DFT results

A C atom (bonded to H and 2 C; one of 5 alike) of intact adsorbed aniline on clean Cu(111) (adsorbed at a surface density of 1.14 × 10¹⁴ per cm²) was studied in r2SCAN+rVV10, where its d(C–H) equals 1.09 Å, its d_min(C–C) equals 1.39 Å, its max. C-C bond distance equals 1.40 Å and its Δz above the uppermost heavy atom of the adsorbate-free surface equals 2.7 Å.
Within r2SCAN+rVV10, a C atom (bonded to 3 H and C) of intact adsorbed EtOH on Ir(111), with a quarter layer of O in fcc hollows (2×2) (coverage 0.98 per nm²) is found to have a d(C–H) of 1.09 Å, a carbon–carbon bond length of 1.50 Å and a Δz above the uppermost heavy atom of the adsorbate-free surface of 2.3 Å.
A C atom (bonded to H and 2 C; one of 4 alike) of intact adsorbed benzotriazole on clean (010) face of orthorhombic NiSi (Pnma, shortest axis b) (adsorbed at a surface density of 0.89 × 10¹⁴ per cm²) was studied in r2SCAN+rVV10 (remark: the thin slab distorts; the surface is metastable, as it has a lower form), where its d(C–H) equals 1.08 Å, its carbon–carbon bond length equals 1.39 Å and its Δz above the uppermost heavy atom of the adsorbate-free surface equals 3.8 Å.
A C atom (bonded to 2 H and 2 C) of intact adsorbed Si(nPr)Cl3 on bare Ru(0001) (coverage 0.99 per nm²) was studied in r2SCAN+rVV10 (remark: at best metastable, as a reacted form is lower), where its d(C–H) equals 1.10 Å, its d_min(C–C) equals 1.52 Å, its max. C-C bond distance equals 1.53 Å and its Δz above the uppermost heavy atom of the adsorbate-free surface equals 3.6 Å.
A C atom (in a molecule with no bond to the surface; bonded to 3 H and Si; one of 3 alike) of intact adsorbed SiMe3(NMe2) on amorphous SiO2 surface with OH at an areal density of 4.1 nm⁻² (adsorbed at a surface density of 0.69 × 10¹⁴ per cm²) was studied in r2SCAN+rVV10 (remark: one small patch, and a learned potential made the glass; the surface is metastable, as it has a lower form), where its d(C–H) equals 1.09 Å, its d(C–Si) equals 1.86 Å and its Δz above the uppermost heavy atom of the adsorbate-free surface equals -0.2 Å.
A C atom (in CH3O3S; bonded to 3 H and S) of the adsorbed product of the step OH* + MeSO3H → O3SMe* + H2O on monoclinic HfO2(-111) hydroxylated to 2.3 bridged and 2.3 terminal OH groups/nm² (adsorbed at a surface density of 0.76 × 10¹⁴ per cm²) was studied in r2SCAN+rVV10 (remark: the product may have lower forms), where its d(C–H) equals 1.09 Å, its d(C–S) equals 1.76 Å and its Δz above the uppermost heavy atom of the adsorbate-free surface equals 2.4 Å.
A C atom (bonded to 3 H and Sb; one of 3 alike) of gaseous trimethylantimony (SbMe3) (molecule in vacuo) was studied in r2SCAN+rVV10, where its d(C–H) equals 1.09 Å and its d(C–Sb) equals 2.16 Å.
A C atom (in C2H5S; bonded to 2 H, C and S) of reacted EtSH (split into C2H5S (on Ga) and H (on O)) on adsorbate-free β-Ga2O3(010) (adsorbed at a surface density of 0.73 × 10¹⁴ per cm²) was studied in r2SCAN+rVV10 (remark: the surface is metastable, as it has a lower form; other products may be lower), where its d(C–H) equals 1.09 Å, its carbon–carbon bond length equals 1.52 Å, its d(C–S) equals 1.84 Å and its Δz above the uppermost heavy atom of the adsorbate-free surface equals 2.5 Å.
A C atom (in C6H5S; bonded to H and 2 C, and to 2 Mo of the surface) of reacted PhSH (split into C6H5S (on Mo) and H (on Mo)) on clean Mo(110) (adsorbed at a surface density of 0.89 × 10¹⁴ per cm²) was studied in r2SCAN+rVV10 (remark: other products may be lower), where its d(C–H) equals 1.10 Å, its carbon–carbon bond length equals 1.46 Å, its shortest adsorbate–surface C–Mo distance equals 2.52 Å, its longest C–Mo(surf) bond length equals 2.60 Å and its Δz above the uppermost heavy atom of the adsorbate-free surface equals 2.0 Å.
Within r2SCAN+rVV10, a C atom (bonded to 3 H and C; the lower in binding energy of 2 such; one of 2 alike) of gaseous N,N'-diisopropylformamidine (HiPr-fmd) (molecule in vacuo) is found to have a d(C–H) of 1.09 Å and a carbon–carbon bond length of 1.53 Å.
A C atom (bonded to H, 2 C and Ru; C-C 1.43 Å, C-Ru 2.22 Å; one of 2 alike) of gaseous (2,4-dimethylpentadienyl)(ethylcyclopentadienyl)ruthenium (Ru(EtCp)(dmpd)) (molecule in vacuo) was studied in r2SCAN+rVV10, where its d(C–H) equals 1.08 Å.
Within r2SCAN+rVV10, a C atom (bonded to 3 H and C) of intact adsorbed EtCOOH on bare α-Al2O3(0001) (coverage 0.73 per nm²) (remark: at best metastable, as a reacted form is lower) is found to have a d(C–H) of 1.09 Å, a carbon–carbon bond length of 1.54 Å and a Δz above the uppermost heavy atom of the adsorbate-free surface of 2.9 Å.
Within r2SCAN+rVV10, a C atom (bonded to 3 H and N; one of 3 alike) of intact adsorbed AlH3(NMe3) on clean NiAl(110) surface (adsorbed at a surface density of 1.08 × 10¹⁴ per cm²) is found to have a d(C–H) of 1.09 Å, a d(C–N) of 1.48 Å and a Δz above the uppermost heavy atom of the adsorbate-free surface of 4.4 Å.
A C atom (in C3H9Si; bonded to 3 H and Si; C-Si 1.87 Å) of the adsorbed product of the step SiMe3(NMe2) → SiMe3* + NMe2* on TiO2(110) (rutile, clean surface) (adsorbed at a surface density of 0.87 × 10¹⁴ per cm²) was studied in r2SCAN+rVV10 (remark: the product may have lower forms), where its d(C–H) equals 1.09 Å and its Δz above the uppermost heavy atom of the adsorbate-free surface equals 1.8 Å.
Within r2SCAN+rVV10, a C atom (bonded to 3 H and C; C-C 1.52 Å; one of 8 alike) of gaseous bis(N,N'-diisopropylacetamidinato)magnesium (Mg(iPr-amd)2) (molecule in vacuo) is found to have a d(C–H) of 1.09 Å.
Within r2SCAN+rVV10, a C atom (bonded to 2 H and 2 C) of intact adsorbed EtCOOH on bare CoSi2(111), ending in a Si-Co-Si trilayer (coverage 0.91 per nm²) (remark: at best metastable, as a reacted form is lower) is found to have a d(C–H) of 1.10 Å, a d_min(C–C) of 1.49 Å, a max. C-C bond distance of 1.52 Å and a Δz above the uppermost heavy atom of the adsorbate-free surface of 4.1 Å.
Within r2SCAN+rVV10, a C atom (in C4H10Al; bonded to 2 H, C and Al; one of 2 alike) of the adsorbed product of the step N-H* + AlEt3 → N-AlEt2* + C2H6 on (10-10) surface of AlN with one NH2 group bound to each outermost aluminum atom and one hydrogen atom to each outermost nitrogen atom (adsorbed at a surface density of 1.08 × 10¹⁴ per cm²) (remark: the product may have lower forms) is found to have a d(C–H) of 1.10 Å, a carbon–carbon bond length of 1.54 Å, a d(C–Al) of 2.01 Å and a Δz above the uppermost heavy atom of the adsorbate-free surface of 1.4 Å.
Within r2SCAN+rVV10, a C atom (in C6H18HfN3; bonded to 3 H and C; one of 2 alike) of the adsorbed product of the step N-Hf(NEtMe)3* + NH3 → N-Hf(NH2)(NEtMe)2* + HNEtMe (earlier: Hf(NEtMe)4 binds at N-H and loses NEtMe as HNEtMe) on Si3N4(0001) (β phase, NH2: 6.0 nm⁻², NH: 6.0 nm⁻²) (adsorbed at a surface density of 0.67 × 10¹⁴ per cm²) (remark: the product may have lower forms) is found to have a d(C–H) of 1.09 Å, a carbon–carbon bond length of 1.53 Å and a Δz above the uppermost heavy atom of the adsorbate-free surface of 2.9 Å.
A C atom (bonded to 3 H and Si; one of 3 alike) of gaseous trimethylsilane (SiHMe3) (isolated molecule) was studied in r2SCAN+rVV10, where its d(C–H) equals 1.09 Å and its d(C–Si) equals 1.87 Å.
A C atom (in C5H8O2; bonded to H and 2 C) of reacted acetylacetone (enol) (inserted into a surface Si-Si bond) on Si(100)-(2×1), with one NH2 and one H on each dimer, and every NH2 on the same side of the row (coverage 0.85 per nm²) was studied in r2SCAN+rVV10 (remark: other products may be lower), where its d(C–H) equals 1.08 Å, its d_min(C–C) equals 1.34 Å, its max. C-C bond distance equals 1.51 Å and its Δz above the uppermost heavy atom of the adsorbate-free surface equals 0.8 Å.
Within r2SCAN+rVV10, a C atom (in C2H5Ga; bonded to 3 H and C) of reacted GaEt3 (split into C2H5Ga (on Rh) and 2 × C2H5 (on Rh)) on clean Rh(111) (adsorbed at a surface density of 1.01 × 10¹⁴ per cm²) (remark: other products may be lower) is found to have a d(C–H) of 1.09 Å, a carbon–carbon bond length of 1.53 Å and a Δz above the uppermost heavy atom of the adsorbate-free surface of 4.2 Å.
A C atom (in a molecule with no bond to the surface; bonded to 3 H and N; one of 3 alike) of intact adsorbed NMe3 on TiN(111), with a full layer of O in the places of the next N, and H on one O in three (coverage 1.08 per nm²) was studied in r2SCAN+rVV10 (remark: an idealized termination), where its d(C–H) equals 1.09 Å, its d(C–N) equals 1.47 Å and its Δz above the uppermost heavy atom of the adsorbate-free surface equals 2.8 Å.